Calculated properties

1. K₂PdAs₂ in Cmcm: r2SCAN+rVV10 incompressibility 26 GPa
2. MoO₂(OH)₂·H₂O in Pc: r2SCAN+rVV10 in-plane electron effective mass 0.93 m_0, electron DOS effective mass 3.8 m_0, 300 K effective density of conduction-band states N_C 1.9e+20 cm⁻³, splitting between the lowest and second-lowest conduction bands 0.68 eV, effective hole mass 4.9 m_0, in-plane hole effective mass 3.7 m_0
3. Rh₂SnSb in P2₁/m: r²SCAN ε_1 at 633 nm 5.0, imaginary part of the dielectric function at 633 nm 23
4. CoSc2TiO6 in R3: r2SCAN+U electron DOS effective mass 15 m_0, 300 K effective density of conduction-band states N_C 1.5e+21 cm⁻³, energy distance to the next-lowest conduction band with the same spin orientation 0.07 eV, effective hole mass 21 m_0, hole DOS effective mass 25 m_0, effective density of states in the valence band at room temperature 3.1e+21 cm⁻³
5. K₂UCl₆ in P1̄: r2SCAN+U EFG V_zz (K) 0.69 ×10²¹ V/m², (V_xx − V_yy)/V_zz at the K site 0.80, abs(C_Q) for K 1.01 MHz, highest ν_NQR(K) 0.554 MHz
6. PtSiBi in R3̄m: r2SCAN+rVV10 DOS(E_F) 0.31 per eV per atom
7. HfCrCo in Imma: r²SCAN reflectivity at 450 nm 57 %, reflectivity at 550 nm 58 %, reflectivity at 633 nm 56 %, reflectivity at 650 nm 56 %
8. Rb₂Cd₂PdCl₈ in C2/m: r2SCAN+rVV10 enthalpy of formation -1.54 eV/atom
9. ZrPd₁₅In₄ in P4/mmm: r²SCAN unscreened Drude plasma energy 3.67 eV, smallest principal Drude plasma energy ħω_p 2.47 eV, −ε′/ε″ (633 nm) 0.24, solar energy absorption of an opaque layer 39 %, visible light transmittance of a 10 nm film 18 %, energy width ΔE of the hyperbolic window 0.00 eV
10. HfZr4N4 in I4/m: r²SCAN incompressibility 223 GPa
11. Sc₂Mn₃Si in P6₃/mmc: r²SCAN unscreened Drude plasma energy 2.22 eV, position of the lowest plasmon resonance 16.04 eV, −ε′/ε″ (633 nm) 0.02, solar energy absorption of an opaque layer 45 %, visible light transmittance of a 10 nm film 27 %, average imaginary part of the interband relative permittivity (800–2500 nm) 33
12. Ag₂F₃ in R3̄c: r²SCAN EFG V_zz (Ag) -1.36 ×10²¹ V/m², (V_xx − V_yy)/V_zz at the Ag site 0.00, EFG V_zz (F) -7.06 ×10²¹ V/m², (V_xx − V_yy)/V_zz at the F site 0.85
13. Cs4RbAg3F12 in I4/mmm: HSE06 calculated VBM–CBM gap 0.00 eV
14. PaAs in Fm3̄m: r²SCAN incompressibility 123 GPa
15. Ca₂MgPt₄Ga₃ in P4̄m2: r²SCAN ε″ (interband, 0.5 eV) 93, ε″ (interband, 0.75 eV) 58, ε″ (interband, 1 eV) 39, ε″ (interband, 1.25 eV) 34, ε″ (interband, 1.5 eV) 22, ε″ (interband, 2 eV) 14
16. Mg₂In₃Sn₃ in Pmmm: r²SCAN In 5s PDOS at E_F (states/eV/In atom) 0.14, In 5p PDOS at E_F (states/eV/In atom) 0.26, Sn 5s PDOS at E_F (states/eV/Sn atom) 0.083, Sn 5p PDOS at E_F (states/eV/Sn atom) 0.45
17. Na₂Sb₂(C₂O₄)F₆ in C2/c: r²SCAN energy above the convex hull 29 meV per atom, cohesive energy E_c 4.55 eV/atom, density ρ 3.68 g/cm^3, E_form (SOC) -2.095 eV/atom
18. Y₄Se₇ in P4̄2m: r²SCAN mean net atomic charge of Y from Bader analysis 1.94 e, mean net atomic charge of Se from Bader analysis -1.11 e
19. Sc₂Rh₄ZnAl in P4/mmm: r²SCAN shear modulus 79.0 GPa, modulus of elasticity in tension 206 GPa, Poisson ratio (ν) 0.30, density ρ 8.34 g/cm^3, hydrostatic bulk modulus 174 GPa, elastic anisotropy (universal index) 0.00
20. Ba2PbSi2O6(SO4) in Pnma: r2SCAN + spin-orbit coupling valence-band spin splitting Δ_v 0.00 meV, valence-band spin-splitting strength α_v 0.00 eV Å, spin splitting Δ_CB 0.00 meV, conduction-band spin-splitting coefficient α 0.00 eV Å
21. Sr₂Fe₃O₃Se₂ in Pbam: r²SCAN elastic constant C44 55.0 GPa, elastic constant C55 67.8 GPa, elastic constant C66 36.9 GPa
22. Sc₄Ni₃Rh in Pmmm: r²SCAN average Bader volume per Sc atom 10.7 Å3, average Bader volume per Ni atom 20.2 Å3, average Bader volume per Rh atom 23.6 Å3
23. alluaudite-like NaCo₃(HAsO₄)₂(AsO₄): r2SCAN+U shifted to the HSE06 gap refractive index at 589 nm nearly normal to the bc plane 1.80, refractive index (589 nm, 8° from c) 1.82, real part of the refractive index for E ∥ b at 589 nm 1.85
24. Ni3Cu2Ga in Cmmm: r²SCAN enthalpy of formation -0.14 eV/atom
25. Sc₅Ga₂Te₂ in Cmce: r²SCAN enthalpy of formation -0.99 eV/atom
26. SrRhCu₂ in R3m: r²SCAN ρλ figure of merit along the worst transport axis 40.2 ×10⁻¹⁶ Ω m²
27. ScCu₄Si₂ in P4₂/mnm: r²SCAN average Bader volume per Sc atom 11.1 Å3, average Bader volume per Cu atom 12.6 Å3, average Bader volume per Si atom 16.5 Å3
28. RbTl₃Cl₄ in Cmmm: r2SCAN+rVV10 enthalpy of formation -1.45 eV/atom
29. AcGaO₃ in Pm3̄m: r²SCAN E_g (r2SCAN, no SOC) 3.92 eV
30. Ba₂AlS₄ in P2₁/m: r2SCAN+rVV10 (remark: metallic, and in good metals electrons carry most of the heat) Pugh's ductility index (B/G) 1.90, longitudinal wave velocity 4.05 km s⁻¹, sound velocity v_T (shear mode) 2.25 km s⁻¹, average acoustic velocity 2.51 km s⁻¹, Debye temperature θ_D 251 K, amorphous limit of the lattice thermal conductivity 0.54 W/(m K)
31. CaCoGe₂ in Cmcm: r²SCAN reflectivity at 450 nm 43 %, reflectivity at 550 nm 40 %, reflectivity at 633 nm 42 %, reflectivity at 650 nm 43 %
32. CrRh₆Ga₅ in Cmmm: r²SCAN average Bader volume per Cr atom 9.9 Å3, average Bader volume per Rh atom 16.4 Å3, average Bader volume per Ga atom 10.9 Å3